First-principles data

1. niobium titanium oxide glass (Nb₀.₆₃Ti₀.₃₇O₂.₃₁₅): r2SCAN+rVV10 (remark: a learned potential made the glass) density (d) 4.293 g cm⁻³, tensile modulus 83.233 GPa, avg. CN of cations 5.579, average nearest-neighbor bond length 1.947 Å, formation energy per atom (E_form) -2.990 eV atom⁻¹
2. Zr-N glass (28 at.% N, balance Zr): r²SCAN (remark: a learned potential made the glass) density (d) 6.425 g cm⁻³, mean coordination number 10.7, average nearest-neighbor bond length 2.932 Å, formation energy per atom (E_form) -0.873 eV atom⁻¹
3. aluminum hafnium silicon scandium oxide glass (Al₀.₃₂Hf₀.₃₁Si₀.₂₆Sc₀.₁₁O₁.₇₈₅): r2SCAN+rVV10 (remark: a learned potential made the glass) ⟨Z*⟩ of Al 2.85 e, ⟨Z*⟩ of Hf 4.61 e, ⟨Z*⟩ of O -2.02 e, ⟨Z*⟩ of Sc 3.57 e, ⟨Z*⟩ of Si 3.39 e
4. amorphous Ge45Si12Se25Te18: r2SCAN with HSE06's shift (remark: a learned potential made the glass; this method failed a lab check: Tauc gap, between like materials) calculated optical band gap Eg from the Tauc plot 0.689 eV
5. Al₂HfO₅ glass, Ta-for-Hf substitution (Ta_Hf), mean over sites, Fermi level at the valence band's top, against bcc Ta and hcp Hf: r²SCAN (remark: the same calculation in HSE06 failed its lab check; a learned potential made the glass) defect formation energy E_f in the +1 charge state -0.26 eV, defect formation energy E_f in the 0 charge state 3.24 eV, defect formation energy E_f in the -1 charge state 7.27 eV
6. Se-Sb-Ge glass (30 at.% Sb and 26 at.% Ge, balance Se): r2SCAN+rVV10 (remark: a learned potential made the glass) density (d) 5.168 g cm⁻³, tensile modulus 27.202 GPa, mean coordination number 2.900, average nearest-neighbor bond length 2.592 Å, formation energy per atom (E_form) -0.083 eV atom⁻¹
7. amorphous Si67P23Al10 oxide: r2SCAN+rVV10 (remark: a learned potential made the glass; the cells have voids) harmonic vibrational heat capacity per unit mass at 100 K 0.266 J/(g K), harmonic vibrational heat capacity per unit mass at 150 K 0.414 J/(g K), harmonic vibrational heat capacity per unit mass at 200 K 0.540 J/(g K), harmonic vibrational heat capacity per unit mass at 250 K 0.645 J/(g K), harmonic vibrational heat capacity per unit mass at 300 K 0.734 J/(g K), harmonic vibrational heat capacity per unit mass at 400 K 0.871 J/(g K)
8. amorphous B47N41C7H5 at 2.951 g/cm³: r2SCAN+rVV10 (remark: a learned potential made the glass; this method failed its lab check; its conductivities tend to be low) AF thermal conductivity at 600 K 3.16 W/(m K)
9. amorphous Hf70Si19Al11 oxide: r2SCAN with HSE06's shift (remark: a learned potential made the glass) calculated optical band gap Eg from the Tauc plot 5.649 eV, n at 633 nm 1.934
10. amorphous Zn48In38Sn14 oxide: r²SCAN (remark: a learned potential made the glass) low-frequency dielectric constant 14.330
11. Al₂₈.₂Si₈.₈Ca₅O₄₄.₁N₁₃.₉ glass: r²SCAN (remark: a learned potential made the glass) low-frequency dielectric constant 9.031
12. (Al₀.₆₁B₀.₃₉)₂O₃ glass: r2SCAN+rVV10 (remark: a learned potential made the glass) density (d) 2.674 g cm⁻³, tensile modulus 101.504 GPa, avg. CN of cations 4.008, average nearest-neighbor bond length 1.680 Å, formation energy per atom (E_form) -2.929 eV atom⁻¹
13. tin silicon zinc oxide glass (Sn₀.₇Si₀.₁₆Zn₀.₁₄O₁.₈₆): r2SCAN+rVV10 (remark: a learned potential made the glass) mass per unit volume 5.80 g cm⁻³
14. In-Si-Sn-O glass (cation ratio In:Si:Sn = 84:10:6): r2SCAN+rVV10 (remark: a learned potential made the glass) mass per unit volume 6.43 g cm⁻³
15. zirconium lanthanum barium oxide glass (Zr₀.₅₄La₀.₃₈Ba₀.₀₈O₁.₇₃): r2SCAN+rVV10 (remark: a learned potential made the glass) ⟨Z*⟩ of Ba 2.82 e, ⟨Z*⟩ of La 4.19 e, ⟨Z*⟩ of O -2.58 e, ⟨Z*⟩ of Zr 4.93 e
16. amorphous Si65Ge24Zr11 oxide: r2SCAN with HSE06's shift (remark: a learned potential made the glass) calculated optical band gap Eg from the Tauc plot 6.084 eV, n at 633 nm 1.558
17. non-crystalline Co-Hf-Nb (14 at.% Hf and 8 at.% Nb, balance Co): r²SCAN (remark: a learned potential made the glass) density (d) 10.200 g cm⁻³, mean coordination number 12.405, average nearest-neighbor bond length 2.628 Å, formation energy per atom (E_form) -0.010 eV atom⁻¹
18. Al₂SiO₅ glass, Ag at an interstitial site (Agᵢ), mean over sites: HSE06 (remark: this method failed its lab check; a learned potential made the glass; HSE06 spreads holes too much in silica; only 3 of 6 sites gave a value) U_eff (q = +1) 4.65 eV
19. Te-S-Ag-Ge glass (20 at.% S, 15 at.% Ag and 9 at.% Ge, balance Te): r2SCAN+rVV10 (remark: a learned potential made the glass; this method failed its lab check; its conductivities tend to be low) Allen–Feldman (AF) thermal conductivity at T = 300 K 0.152 W/(m K), thermal diffusivity a (T = 300 K) 0.113 mm²/s
20. Si₂₅.₃Ca₁₃.₁O₅₇.₃N₄.₃ glass: r2SCAN+rVV10 (remark: a learned potential made the glass) harmonic vibrational heat capacity per unit mass at 500 K 0.921 J/(g K), harmonic vibrational heat capacity per unit mass at 600 K 0.973 J/(g K)
21. amorphous In8Se72Te20: r2SCAN+rVV10 (remark: a learned potential made the glass) mass per unit volume 4.85 g cm⁻³
22. Si₀.₅₃₅B₀.₁₄N₀.₃₂₆:H glass (14 at.% H, mass density 2.479 g cm⁻³): r2SCAN+rVV10 (remark: a learned potential made the glass) tensile modulus 144.790 GPa, average nearest-neighbor bond length 1.928 Å, formation energy per atom (E_form) -0.384 eV atom⁻¹, pressure (−Tr(σ)/3) 3.232 GPa
23. zirconium bismuth titanium hafnium oxide glass (Zr₀.₅₈Bi₀.₁₉Ti₀.₁₆Hf₀.₀₇O₁.₉₀₅): r2SCAN+rVV10 (remark: a learned potential made the glass; this method failed its lab check; its conductivities tend to be low) AF thermal conductivity at 600 K 1.01 W/(m K)
24. aluminum boron calcium oxide glass (Al₀.₇₃B₀.₁₅Ca₀.₁₂O₁.₄₄): r2SCAN with HSE06's shift (remark: a learned potential made the glass) calculated optical band gap Eg from the Tauc plot 5.899 eV, n at 633 nm 1.662